Computed values

crystal & space group & theory & E$_{f}$ [eV/atom] \\
\hline
In$_{2}$O$_{2}$(CO$_{3}$) & #8 & HSE & -1.5 \\
Li$_{2}$NbSbO$_{6}$ & #146 & r²SCAN & -2.2 \\
YBr$_{4}$O(ClO$_{2}$) & #2 & r2SCAN+rVV10 & -1.0 \\
HfZrB$_{2}$ (hafnium zirconium boride) & #38 & r²SCAN & -0.7 \\
LaBiI$_{2}$Cl & #164 & r²SCAN & -1.5 \\
SiP$_{2}$OF$_{2}$ & #1 & r2SCAN+rVV10 & -2.2 \\
MgIn$_{2}$ intermetallic & #123 & r²SCAN & -0.1 \\
LiPtH$_{2}$ (lithium platinum hydride) & #123 & r²SCAN & -0.4 \\
CrSeCl & Pmmn & r²SCAN & -1.1 \\
LiAs$_{3}$O$_{4}$Cl$_{2}$ & #1 & r²SCAN & -1.3 \\
Hg(IO3)2 & P21 & r2SCAN+rVV10 & -0.4 \\
Ga$_{2}$Br$_{3}$Cl & #8 & r2SCAN+D4 & -0.9 \\
BiBO$_{3}$ (bismuth orthoborate) & #9 & r²SCAN & -2.0 \\
NbBO$_{4}$ & #88 & r²SCAN & -2.6 \\
Gd$_{2}$SnO$_{2}$Br$_{4}$ & #164 & r2SCAN+rVV10 & -2.4 \\
KPbBiF8 & I-4 & r²SCAN & -2.4 \\